Simulation summary

When a (11-20)-oriented surface of Cu₆NiCo (P3m1) (t_film = 5.0 Å) is calculated with HSE06, the theoretical band gap is 0.0 eV.

When a (11-20)-oriented surface of Zr₃C (R-3m) (t_film = 6.5 Å) is calculated with GGA-PBEsol, the theoretical band gap is 0.0 eV.

We ran LDA on GeSiN₂O (Cc) and found that its theoretical band gap is 3.9 eV.

We ran vdW-DF-cx on ZrHfO (P2/m) and found that its theoretical band gap is 0.0 eV.

When ScFeCo2C (P4/mmm) is calculated with WC, the theoretical band gap is 0.0 eV.

When lead hexafluorozirconate (Cmme) is calculated with sX-LDA, the theoretical band gap is 6.4 eV.

When the (100) surface of TiTaCu (P4/nmm) (4.8 Å film) is calculated with r²SCAN+D3(BJ), the theoretical band gap is 0.0 eV.

When the (110) surface of Ge2SbTe4 (C2/m) (3.9 Å film) is calculated with HSEsol, the theoretical band gap is 0.0 eV.

When TaZrHf₃S₆Se₄ (Cm) is calculated with rev-vdW-DF2, the theoretical band gap is 0.0 eV.

We ran HSE06 on Cu₂MgSiSSe₃ (Cm) and found that its theoretical band gap is 2.2 eV.

When the (10-10) surface of Au5Cu (P-62m) (17.0 Å film) is calculated with HSE06, the theoretical band gap is 0.0 eV.

When Fe4CoSi (P4/mmm) is calculated with GGA-PBEsol, the theoretical band gap is 0.0 eV.

When In₂MgSiO₆ (I4/m) is calculated with DD-RSH-CAM, the theoretical band gap is 2.8 eV.

When a (100)-oriented surface of Ni₃W (I4/mmm) (t_film = 5.3 Å) is calculated with HISS+SOC, the theoretical band gap is 0.0 eV.

When TiCuGe (P6₃mc) is calculated with r²SCAN+SOC, the theoretical band gap is 0.0 eV.

When a (10-10)-oriented surface of InCu₃Au₂ (P-62m) (t_film = 4.2 Å) is calculated with r²SCAN, the theoretical band gap is 0.0 eV.